Compound	Symmetry	System	Functional	Remark	Result
skippenite (Bi2TeSe2)	R-3m, #166	-	r2SCAN+rVV10	-	lattice thermal conductivity in its best direction at 300 K by the Boltzmann equation in r2SCAN 2.17 W/(m K)
trigonal La2SeS2	P-3m1, #164	-	HSE	-	lattice thermal conductivity along a at 300 K by the Boltzmann equation in HSE06 2.54 W/(m K); lattice thermal conductivity along b at 300 K by the Boltzmann equation in HSE06 2.54 W/(m K); lattice thermal conductivity along c at 300 K by the Boltzmann equation in HSE06 2.71 W/(m K); free path beyond which half of the heat is carried at 300 K by the Boltzmann equation in HSE06 16.7 nm; mean lattice thermal conductivity with one isotope of each element at 300 K by the Boltzmann equation in HSE06 2.61 W/(m K); share of the heat-carrying phonons' scattering that is by four-phonon collisions in HSE06 at 300 K 10 %
orthorhombic Y4GeTe3	Cmmm, #65	-	r²SCAN	-	density 5.89 g/cm³; energy above competing phases 4 meV/atom; cohesive energy 4.92 eV/atom; states at Fermi level 0.38 per eV per atom
ludwigite-type Cu2GaO2(BO3)	-	-	r2SCANh	-	net magnetic moment 0.00 μB per atom
Cs3Sn2I7	I4/mmm	-	r2SCAN+rVV10	or more	hole mass in the heaviest direction 50 mₑ
tetragonal TiSn2O4	P4_2/mbc, #135	-	GGA-PBEsol	-	electronic permittivity 7.32; lowest optical vibration at Γ 25 cm⁻¹; highest vibration at Γ, with the longitudinal shift 640 cm⁻¹; mean frequency of the polar vibrations 72 cm⁻¹
orthorhombic CsZnAuSe2	Cmme, #67	-	derived from AMSET without the carriers' screening of phonons (r2SCAN's bands fitted to HSE06's, with spin-orbit coupling), and from the phonons' Boltzmann equation (r2SCAN)	-	peak figure of merit with electrons at 900 K for the lattice scaled from 300 K 1.663
Be2Sn2AsP3	C2	-	r2SCAN+rVV10	-	density 4.34 g/cm³; energy above competing phases 2 meV/atom; cohesive energy 3.84 eV/atom
orthorhombic In3SnI5	P2_12_12_1, #19	(021) facet	r2SCAN+rVV10	perhaps lowered by a distortion	surface energy 0.22 J/m²
cubic Ca6SnO8	Fm-3m, #225	-	HSE	-	formation energy -2.78 eV per atom
chalcopyrite CuAlTe2	-	temperature: 300, mass of: Cu, mass: 6.9	Boltzmann equation in r2SCAN, with Cu's mass set to 6.9	-	share of the lattice thermal conductivity that is tunnelling between modes at 300 K by the Boltzmann equation in r2SCAN, with one element's mass changed 0.58 %; share of the heat-carrying phonons' scattering that is by four-phonon collisions at 300 K by the Boltzmann equation in r2SCAN, with one element's mass changed 17.7 %; free path beyond which half of the heat is carried at 300 K by the Boltzmann equation in r2SCAN, with one element's mass changed 333.7 nm; lattice thermal conductivity along a at 300 K by the Boltzmann equation in r2SCAN, with one element's mass changed 28.69 W/(m K); lattice thermal conductivity along b at 300 K by the Boltzmann equation in r2SCAN, with one element's mass changed 28.69 W/(m K); lattice thermal conductivity along c at 300 K by the Boltzmann equation in r2SCAN, with one element's mass changed 28.34 W/(m K)
orthorhombic MgFeCrO4	Imma, #74	temperature: 300	HSE	without scattering by spins	lattice thermal conductivity in its best direction at 300 K by the Boltzmann equation in HSE06 32.36 W/(m K); mean lattice thermal conductivity with one isotope of each element at 300 K by the Boltzmann equation in HSE06 31.07 W/(m K); lattice thermal conductivity along a at 300 K by the Boltzmann equation in HSE06 29.88 W/(m K); lattice thermal conductivity along b at 300 K by the Boltzmann equation in HSE06 32.36 W/(m K); lattice thermal conductivity along c at 300 K by the Boltzmann equation in HSE06 30.17 W/(m K)